Relaxed structures from a DFT study of Co on C's site at the Lomer edge dislocation in C (Fd-3m)

They can include metastable forms and reference structures, such as a clean host or a free molecule. Learned potentials proposed many of the starting structures, and made any amorphous part.

The defect in the dipole's cell (C559Co, net moment 1 μB), relaxed in r2SCAN:
560
Lattice="12.608 -12.6352 -1.2587 12.6073 12.6352 1.2585 0 0 10.0687" pbc="T T T"
C 12.611 -11.273 -0.001
C 13.982 -10.38 -0.001
C 11.476 -10.335 -0.001
C 12.908 -7.667 -0.001
C 15.445 -7.688 -0.001
C 7.963 -7.576 -0.001
C 10.433 -7.635 -0.001
C 11.684 -6.759 -0.001
C 14.189 -6.771 -0.001
C 16.752 -6.782 -0.001
C 6.722 -6.736 -0.001
C 9.219 -6.747 -0.001
C 5.481 -4.229 -0.001
C 7.963 -4.229 -0.001
C 10.399 -4.13 -0.001
C 12.866 -4.07 -0.001
C 15.412 -4.035 -0.001
C 18.017 -3.973 -0.001
C 20.642 -3.973 -0.001
C 6.722 -3.431 -0.001
C 4.309 -3.302 -0.001
C 9.135 -3.302 -0.001
C 11.558 -3.189 -0.001
C 14.063 -3.149 -0.001
C 16.648 -3.091 -0.001
C 22.011 -3.091 -0.001
C 19.33 -3.002 -0.001
C 5.922 -0.845 -0.001
C 7.521 -0.846 -0.001
C 0.981 -0.472 -0.001
C 3.494 -0.544 -0.001
C 9.949 -0.544 -0.001
C 12.463 -0.472 -0.001
C 14.996 -0.426 -0.002
C 23.663 -0.426 -0.002
C 17.604 -0.324 -0.013
C 21.054 -0.324 -0.013
C 12.467 -12.16 1.258
C 14.065 -9.485 1.258
C 11.561 -9.443 1.259
C 12.867 -8.563 1.258
C 15.412 -8.601 1.258
C 10.399 -8.504 1.261
C 6.722 -5.897 1.26
C 9.223 -5.892 1.259
C 11.686 -5.875 1.258
C 14.19 -5.863 1.258
C 16.752 -5.854 1.258
C 19.33 -5.848 1.258
C 5.468 -5.064 1.258
C 7.976 -5.064 1.258
C 10.436 -5.001 1.257
C 12.908 -4.967 1.258
C 15.445 -4.947 1.258
C 18.034 -4.906 1.258
C 6.722 -2.622 1.258
C 4.375 -2.435 1.258
C 9.068 -2.435 1.258
C 11.468 -2.296 1.258
C 13.979 -2.254 1.258
C 16.583 -2.187 1.258
C 22.076 -2.187 1.258
C 19.33 -2.078 1.258
C 5.636 -1.672 1.258
C 7.808 -1.672 1.258
C 3.313 -1.432 1.258
C 10.13 -1.432 1.258
C 12.604 -1.359 1.258
C 15.139 -1.309 1.258
C 23.52 -1.309 1.258
C 17.775 -1.192 1.258
C 20.884 -1.192 1.258
C 5.167 1.191 1.258
C 8.276 1.19 1.258
C 2.534 1.311 1.258
C 10.909 1.311 1.258
C 13.441 1.363 1.258
C 15.906 1.435 1.258
C 22.753 1.435 1.258
C 18.188 1.584 1.258
C 20.47 1.584 1.258
C 6.721 2.075 1.258
C 3.975 2.186 1.258
C 9.468 2.186 1.258
C 12.069 2.256 1.258
C 14.575 2.3 1.258
C 16.982 2.428 1.258
C 21.677 2.428 1.258
Co 19.329 2.834 1.258
C 5.426 4.905 1.258
C 8.016 4.905 1.258
C 10.606 4.947 1.258
C 13.144 4.968 1.258
C 15.619 5 1.258
C 18.088 5.059 1.258
C 6.722 5.847 1.258
C 9.299 5.853 1.258
C 11.862 5.864 1.258
C 14.367 5.876 1.258
C 16.832 5.889 1.258
C 15.652 8.505 1.258
C 10.64 8.601 1.258
C 13.185 8.565 1.258
C 14.492 9.446 1.258
C 11.987 9.486 1.258
C 12.607 -11.273 2.517
C 13.98 -10.379 2.517
C 11.47 -10.336 2.518
C 12.909 -7.666 2.517
C 15.446 -7.688 2.516
C 10.438 -7.628 2.52
C 7.993 -7.539 2.542
C 11.688 -6.757 2.517
C 14.19 -6.771 2.517
C 16.753 -6.782 2.516
C 6.722 -6.72 2.527
C 9.234 -6.724 2.529
C 5.48 -4.226 2.517
C 7.964 -4.226 2.517
C 10.4 -4.129 2.516
C 12.866 -4.07 2.516
C 15.412 -4.034 2.516
C 18.017 -3.973 2.517
C 20.642 -3.973 2.517
C 6.722 -3.429 2.516
C 4.308 -3.3 2.516
C 9.135 -3.3 2.516
C 11.559 -3.188 2.516
C 14.064 -3.149 2.516
C 16.648 -3.091 2.517
C 22.011 -3.091 2.517
C 19.33 -3.002 2.517
C 5.922 -0.845 2.516
C 7.521 -0.845 2.516
C 0.981 -0.472 2.517
C 3.494 -0.544 2.516
C 9.949 -0.544 2.516
C 12.463 -0.472 2.516
C 14.996 -0.426 2.518
C 23.663 -0.426 2.518
C 17.604 -0.324 2.528
C 21.054 -0.324 2.528
C 4.999 0.314 2.516
C 8.444 0.314 2.516
C 2.392 0.427 2.516
C 11.051 0.427 2.516
C 13.584 0.475 2.517
C 16.096 0.546 2.52
C 22.563 0.546 2.52
C 18.53 0.837 2.528
C 20.128 0.837 2.528
C 6.721 2.999 2.517
C 4.041 3.09 2.517
C 9.402 3.09 2.517
C 11.986 3.151 2.517
C 14.49 3.192 2.518
C 16.916 3.3 2.527
C 21.742 3.301 2.527
C 5.409 3.972 2.517
C 8.034 3.972 2.517
C 10.639 4.034 2.517
C 13.184 4.072 2.517
C 15.652 4.131 2.519
C 16.828 6.743 2.518
C 9.299 6.782 2.516
C 11.862 6.772 2.516
C 14.365 6.76 2.516
C 15.615 7.635 2.515
C 8.017 7.729 2.516
C 10.606 7.688 2.516
C 13.143 7.668 2.516
C 14.583 10.339 2.516
C 12.072 10.382 2.516
C 13.446 11.276 2.516
C 18.076 4.247 2.56
C 20.582 4.247 2.56
C 19.329 3.537 2.783
C 12.466 -12.16 3.775
C 14.065 -9.485 3.775
C 11.56 -9.442 3.776
C 12.868 -8.563 3.775
C 15.413 -8.601 3.775
C 10.402 -8.5 3.777
C 6.722 -5.887 3.78
C 9.231 -5.88 3.78
C 11.688 -5.872 3.776
C 14.19 -5.863 3.775
C 16.753 -5.854 3.775
C 19.33 -5.849 3.775
C 5.466 -5.057 3.778
C 7.978 -5.057 3.778
C 10.44 -4.993 3.778
C 12.909 -4.966 3.775
C 15.445 -4.947 3.775
C 18.034 -4.907 3.775
C 6.722 -2.62 3.775
C 4.375 -2.434 3.775
C 9.068 -2.434 3.775
C 11.469 -2.295 3.775
C 13.978 -2.254 3.775
C 16.58 -2.19 3.777
C 22.079 -2.19 3.777
C 19.33 -2.081 3.777
C 5.636 -1.671 3.775
C 7.808 -1.671 3.775
C 3.313 -1.431 3.775
C 10.13 -1.43 3.775
C 12.604 -1.358 3.775
C 15.138 -1.311 3.776
C 23.521 -1.311 3.776
C 17.77 -1.199 3.78
C 20.889 -1.199 3.78
C 5.167 1.191 3.775
C 8.277 1.191 3.775
C 2.533 1.311 3.775
C 10.911 1.311 3.775
C 13.445 1.362 3.776
C 15.918 1.433 3.778
C 22.74 1.433 3.778
C 18.243 1.672 3.79
C 20.416 1.672 3.79
C 6.721 2.075 3.775
C 3.975 2.186 3.775
C 9.468 2.186 3.775
C 12.071 2.256 3.775
C 14.581 2.299 3.776
C 16.982 2.435 3.781
C 21.676 2.436 3.781
C 5.427 4.905 3.775
C 8.016 4.905 3.775
C 10.605 4.947 3.775
C 13.142 4.97 3.775
C 15.613 5.007 3.778
C 18.058 5.097 3.801
C 6.722 5.847 3.775
C 9.298 5.853 3.775
C 11.861 5.864 3.775
C 14.363 5.878 3.776
C 16.817 5.911 3.787
C 15.651 8.507 3.775
C 10.639 8.601 3.775
C 13.185 8.565 3.775
C 14.492 9.447 3.774
C 11.987 9.487 3.775
C 19.329 2.625 3.862
C 12.607 -11.273 5.034
C 13.98 -10.379 5.034
C 11.47 -10.336 5.034
C 12.91 -7.665 5.034
C 15.446 -7.688 5.034
C 7.982 -7.556 5.034
C 10.438 -7.628 5.034
C 11.689 -6.756 5.034
C 14.19 -6.771 5.034
C 16.753 -6.783 5.034
C 6.722 -6.726 5.034
C 9.229 -6.73 5.034
C 5.479 -4.221 5.034
C 7.965 -4.221 5.034
C 10.403 -4.123 5.034
C 12.867 -4.069 5.034
C 15.411 -4.036 5.034
C 18.017 -3.975 5.034
C 20.642 -3.975 5.034
C 6.722 -3.426 5.034
C 4.307 -3.297 5.034
C 9.136 -3.297 5.034
C 11.56 -3.185 5.034
C 14.064 -3.149 5.034
C 16.647 -3.093 5.034
C 22.012 -3.094 5.034
C 19.33 -3.004 5.034
C 5.922 -0.845 5.034
C 7.521 -0.845 5.034
C 0.98 -0.472 5.034
C 3.494 -0.544 5.034
C 9.95 -0.544 5.034
C 12.463 -0.472 5.034
C 14.996 -0.426 5.034
C 23.662 -0.426 5.034
C 17.603 -0.319 5.037
C 21.055 -0.319 5.037
C 4.999 0.314 5.034
C 8.445 0.314 5.034
C 2.391 0.427 5.034
C 11.052 0.427 5.034
C 13.585 0.475 5.034
C 16.098 0.545 5.035
C 22.561 0.545 5.035
C 18.526 0.839 5.039
C 20.133 0.839 5.039
C 6.721 2.999 5.034
C 4.041 3.09 5.034
C 9.402 3.09 5.034
C 11.986 3.151 5.034
C 14.491 3.193 5.034
C 16.914 3.307 5.038
C 21.745 3.307 5.038
C 5.409 3.971 5.034
C 8.034 3.972 5.034
C 10.638 4.034 5.034
C 13.184 4.073 5.034
C 15.65 4.135 5.035
C 18.083 4.239 5.047
C 20.575 4.239 5.047
C 9.298 6.781 5.034
C 11.861 6.772 5.034
C 14.363 6.763 5.034
C 16.82 6.756 5.039
C 15.611 7.642 5.036
C 8.017 7.728 5.034
C 10.606 7.688 5.034
C 13.142 7.669 5.034
C 14.582 10.34 5.033
C 12.073 10.381 5.034
C 13.446 11.277 5.033
C 19.329 3.436 5.081
C 12.466 -12.16 6.292
C 14.065 -9.485 6.292
C 11.56 -9.442 6.292
C 12.868 -8.563 6.292
C 15.413 -8.601 6.292
C 10.402 -8.5 6.29
C 6.722 -5.887 6.288
C 9.231 -5.88 6.287
C 11.688 -5.872 6.292
C 14.19 -5.863 6.292
C 16.752 -5.854 6.292
C 19.33 -5.849 6.292
C 5.466 -5.057 6.29
C 7.978 -5.057 6.29
C 10.44 -4.993 6.29
C 12.909 -4.966 6.292
C 15.445 -4.948 6.292
C 18.034 -4.908 6.292
C 6.722 -2.62 6.293
C 4.375 -2.434 6.293
C 9.068 -2.434 6.293
C 11.469 -2.295 6.293
C 13.978 -2.255 6.292
C 16.58 -2.189 6.292
C 22.079 -2.189 6.292
C 19.33 -2.08 6.292
C 5.636 -1.671 6.293
C 7.808 -1.671 6.293
C 3.313 -1.431 6.293
C 10.13 -1.43 6.293
C 12.604 -1.359 6.293
C 15.138 -1.311 6.292
C 23.521 -1.311 6.292
C 17.77 -1.195 6.292
C 20.889 -1.195 6.292
C 5.167 1.191 6.292
C 8.277 1.19 6.292
C 2.533 1.311 6.292
C 10.911 1.311 6.292
C 13.445 1.362 6.292
C 15.919 1.433 6.292
C 22.74 1.433 6.292
C 18.242 1.67 6.292
C 20.417 1.671 6.292
C 6.721 2.075 6.292
C 3.975 2.186 6.292
C 9.468 2.186 6.292
C 12.071 2.256 6.292
C 14.581 2.299 6.292
C 16.981 2.437 6.292
C 21.677 2.437 6.292
C 19.329 2.623 6.292
C 5.427 4.905 6.292
C 8.016 4.905 6.292
C 10.605 4.947 6.292
C 13.142 4.97 6.292
C 15.613 5.007 6.292
C 18.069 5.079 6.292
C 6.722 5.846 6.292
C 9.298 5.853 6.292
C 11.861 5.864 6.292
C 14.362 5.879 6.292
C 16.822 5.905 6.292
C 15.648 8.512 6.292
C 10.64 8.599 6.293
C 13.184 8.566 6.292
C 14.49 9.45 6.292
C 11.987 9.486 6.292
C 11.47 -10.336 7.55
C 10.438 -7.628 7.548
C 7.993 -7.539 7.525
C 6.722 -6.72 7.54
C 9.234 -6.724 7.538
C 16.646 -3.093 7.55
C 22.013 -3.094 7.55
C 17.603 -0.319 7.548
C 21.055 -0.319 7.548
C 16.098 0.545 7.55
C 22.561 0.545 7.549
C 18.526 0.839 7.545
C 20.133 0.839 7.545
C 16.914 3.307 7.547
C 21.745 3.307 7.547
C 19.329 3.436 7.504
C 15.65 4.135 7.549
C 18.083 4.239 7.538
C 20.575 4.239 7.538
C 16.82 6.756 7.545
C 15.611 7.642 7.548
C 12.607 -11.273 7.55
C 13.98 -10.379 7.551
C 12.909 -7.666 7.55
C 15.446 -7.688 7.551
C 11.688 -6.757 7.55
C 14.19 -6.771 7.551
C 16.752 -6.783 7.551
C 5.48 -4.226 7.551
C 7.964 -4.226 7.551
C 10.4 -4.129 7.551
C 12.866 -4.07 7.551
C 15.411 -4.036 7.55
C 18.017 -3.975 7.55
C 20.643 -3.975 7.55
C 6.722 -3.429 7.551
C 4.308 -3.3 7.551
C 9.135 -3.3 7.551
C 11.559 -3.188 7.552
C 14.063 -3.149 7.551
C 19.33 -3.004 7.55
C 5.922 -0.845 7.551
C 7.521 -0.845 7.551
C 0.98 -0.472 7.551
C 3.494 -0.544 7.551
C 9.95 -0.544 7.551
C 12.463 -0.472 7.551
C 14.996 -0.426 7.55
C 23.662 -0.426 7.55
C 4.999 0.314 7.551
C 8.445 0.314 7.551
C 2.391 0.427 7.551
C 11.052 0.427 7.551
C 13.586 0.475 7.551
C 6.721 2.999 7.551
C 4.041 3.09 7.551
C 9.402 3.09 7.551
C 11.986 3.151 7.551
C 14.491 3.193 7.55
C 5.409 3.971 7.551
C 8.034 3.971 7.551
C 10.638 4.034 7.551
C 13.184 4.073 7.551
C 9.299 6.781 7.551
C 11.861 6.772 7.551
C 14.363 6.763 7.55
C 8.017 7.728 7.551
C 10.606 7.687 7.551
C 13.142 7.669 7.551
C 14.582 10.34 7.551
C 12.073 10.381 7.551
C 13.446 11.277 7.551
C 19.329 2.625 8.723
C 12.467 -12.16 8.809
C 14.065 -9.485 8.809
C 11.561 -9.443 8.808
C 12.867 -8.563 8.809
C 15.412 -8.601 8.809
C 10.399 -8.504 8.807
C 6.722 -5.897 8.807
C 9.223 -5.892 8.808
C 11.686 -5.875 8.81
C 14.189 -5.863 8.81
C 16.752 -5.854 8.809
C 19.33 -5.849 8.809
C 5.468 -5.064 8.809
C 7.976 -5.064 8.809
C 10.435 -5.001 8.811
C 12.908 -4.967 8.81
C 15.445 -4.947 8.809
C 18.034 -4.907 8.809
C 6.722 -2.622 8.81
C 4.375 -2.435 8.81
C 9.068 -2.435 8.81
C 11.468 -2.296 8.81
C 13.978 -2.255 8.809
C 16.58 -2.191 8.807
C 22.079 -2.191 8.807
C 19.33 -2.081 8.807
C 5.636 -1.672 8.81
C 7.808 -1.672 8.81
C 3.313 -1.432 8.81
C 10.13 -1.432 8.81
C 12.604 -1.359 8.809
C 15.137 -1.311 8.808
C 23.521 -1.311 8.808
C 17.77 -1.199 8.804
C 20.889 -1.199 8.804
C 5.167 1.191 8.81
C 8.277 1.19 8.81
C 2.533 1.311 8.809
C 10.911 1.311 8.809
C 13.445 1.362 8.809
C 15.918 1.433 8.807
C 22.74 1.433 8.806
C 18.243 1.672 8.794
C 20.416 1.672 8.794
C 6.721 2.075 8.809
C 3.975 2.186 8.809
C 9.468 2.186 8.81
C 12.071 2.256 8.809
C 14.581 2.299 8.808
C 16.982 2.435 8.803
C 21.676 2.436 8.803
C 5.427 4.905 8.81
C 8.016 4.905 8.81
C 10.605 4.947 8.81
C 13.142 4.969 8.809
C 15.613 5.007 8.806
C 18.058 5.097 8.784
C 6.722 5.846 8.81
C 9.298 5.853 8.81
C 11.861 5.864 8.809
C 14.363 5.878 8.809
C 16.817 5.911 8.797
C 15.651 8.507 8.81
C 10.64 8.599 8.809
C 13.185 8.565 8.81
C 14.492 9.447 8.81
C 11.988 9.486 8.81
C 19.329 3.536 9.802
C 18.076 4.247 10.025
C 20.582 4.247 10.025
C 4.999 0.313 10.068
C 8.444 0.314 10.068
C 2.392 0.427 10.068
C 11.051 0.427 10.068
C 13.584 0.475 10.068
C 16.096 0.546 10.065
C 22.563 0.546 10.065
C 18.53 0.836 10.056
C 20.128 0.837 10.056
C 6.721 2.999 10.068
C 4.041 3.09 10.068
C 9.402 3.09 10.068
C 11.986 3.151 10.068
C 14.49 3.192 10.067
C 16.916 3.3 10.057
C 21.742 3.301 10.057
C 5.409 3.971 10.068
C 8.034 3.972 10.068
C 10.639 4.034 10.068
C 13.184 4.072 10.067
C 15.652 4.131 10.065
C 16.828 6.743 10.067
C 9.299 6.781 10.068
C 11.862 6.772 10.068
C 14.365 6.76 10.068
C 15.615 7.634 10.069
C 8.017 7.728 10.068
C 10.606 7.688 10.068
C 13.143 7.668 10.068
C 14.583 10.339 10.068
C 12.073 10.381 10.068
C 13.447 11.276 10.068
